Calculated properties

ordered Hf<sub>0.5</sub>Zr<sub>0.5</sub>Si, (100) thin film, thickness ≈ 11 Å, indices referred to the ordered cell, Ti substituted for the outermost Zr | r2SCAN meta-GGA | WF 3.96 eV
ThCr2Si2-type BaNi<sub>2</sub>As<sub>2</sub>(101) surface, thickness t = 11.6 Å | DFT (PBEsol) | WF 4.20 eV
hexagonal NbSiC<sub>2</sub>(10-10) surface [P6<sub>3</sub>mc, #186], thickness t = 5.5 Å | DFT (PBEsol) | WF 3.55 eV
orthorhombic PdNiSi<sub>2</sub>(010) surface [Pmn2<sub>1</sub>, #31], thickness t = 5.3 Å | DFT-LDA | WF 5.11 eV
Rh (rhodium), (311) slab, thickness t = 11.4 Å | r2SCAN+rVV10 | WF 4.91 eV; vs experiment: Rh (Fm-3m): work function 4.58 eV (outgassed surface, thermionic emission)
HfSTe, vanadium-on-Hf substitution in a sheet, +2% in-plane biaxial strain, 8.33% V doping | DFT-LDA (remark: doubtful) | WF 5.31 eV
GaSe (gallium selenide), neutral Ga monovacancy in a sheet, 36-atom simulation cell | DFT (PBEsol) | WF 5.68 eV
tetragonal Co<sub>2</sub>NiSi<sub>6</sub>(100) surface [I4/mmm, #139], thickness t = 5.7 Å | DFT (PBE) | WF 4.86 eV